DFT results

Compound  Symmetry  Case  Theory  Remark  Substitution energy [eV]
LN-type ZnTiO3  -  W-for-Zn substitution, 1/8 substitution  DFT-r2SCAN  -  2.10
wurtzite BP  -  As-for-B substitution, 1/24 substitution  r²SCAN+rVV10  -  4.90
Ti-Nb-Sn compound Ti2NbSn  P4_2/mmc, No. 131  As-for-Sn substitution, 1/8 substitution  PET-OMat-S (machine-learned potential)  -  -0.65
2H-TaSe2  P63/mmc  Au substituting for Ta, 1 in 8  DFT-r2SCAN  doubtful: it includes the strain energy of another functional's geometry  3.15
L12 TiIr3  -  vanadium-for-Ir substitution, 1/24 substitution  DFT-HSE06  -  0.39
cadmium mercury telluride (CdHgTe2)  P3m1, No. 156  Au-for-Hg substitution (site 2 of 2), 1/8 substitution  r²SCAN+D3(BJ)  -  0.75
Pb7Se4Te3  Cm, No. 8  P-for-Se substitution (site 2 of 4), 1/12 substitution  DFT-HSE06  doubtful: it includes the strain energy of another functional's geometry  2.04
Hf-Zn-Ga compound Hf4ZnGa  P4/mcc, No. 124  Si-for-Ga substitution, 1/4 substitution  DFT-HSE06  -  -0.98